HSEsol run on LaCuMgS3 (Cmcm) finished: calculated energy gap = 2.01 eV
GGA-PBE run on MnTa2O6 (P42/mnm) finished: calculated energy gap = 1.22 eV
r²SCAN run on Pt7Eu3B2 (R-3m) finished: calculated energy gap = 0.00 eV
DD-r2SCANH with spin-orbit coupling run on PdCs2I4 (P4/mmm) finished: calculated energy gap = 2.92 eV
r2SCAN+U+rVV10 run on MoInI2Br4 (Pmma) finished: calculated energy gap = 1.81 eV
r2SCAN+U run on SnTiF6 (R-3) finished: calculated energy gap = 2.84 eV
HSE run on Pt2MgO4 (I41) finished: calculated energy gap = 0.29 eV
HSE run on zinc metagermanate (Pnma) finished: calculated energy gap = 3.97 eV